Calculated properties

At the HSE06 level, BaNiUS4 (space group P-1) shows a theoretical band gap of 1.5 eV.

According to r²SCAN, Ca2MgIn (space group P4/mmm) has a shear modulus of 23.8 GPa, a Young's modulus of 57.5 GPa, a Poisson ratio of 0.21, a density of 3.13 g/cm³, a hydrostatic bulk modulus of 32.7 GPa and a universal anisotropy index of 2.1.

According to r²SCAN+rVV10, K5Pa3Te8 (space group R-3m) has an electrons per atom (filled shells, K 3p) of 6.0, a band centre from the valence band top (filled shells, K 3p) of -14.84 eV, an electrons per atom (filled shells, Pa 6d) of 2.4, an electrons per atom (filled shells, Pa 5f) of 1.9, a band centre from the valence band top (filled shells, Pa 5f) of -0.86 eV and an electrons per atom (filled shells, Te 5s) of 1.7.

At the r²SCAN+rVV10 level, C20H16N2O (space group P-1) shows a distance to the next valence band of 0.02 eV.

At the r²SCAN+rVV10 level, Y2GeCl2 (space group R-3m) shows an energy above hull of 0.0 meV/atom, a cohesive energy of 5.03 eV/atom and a density of 4.06 g/cm³.

At the r²SCAN level, SrCa5Ag6 (space group P2/m) shows a volume of 26 Å³ per atom.

According to r²SCAN, ZrNiIn2 (space group Cmcm) has an elastic constant (C11) of 162 GPa, an elastic constant (C12) of 61.3 GPa, an elastic constant (C13) of 128 GPa, an elastic constant (C22) of 197 GPa, an elastic constant (C23) of 84.4 GPa and an elastic constant (C33) of 153 GPa.

According to r²SCAN, BiRuTe (space group P21/c) has a nearest neighbours (Ru–Te) of 2.59 Å and a nearest neighbours (Bi–Ru) of 2.77 Å.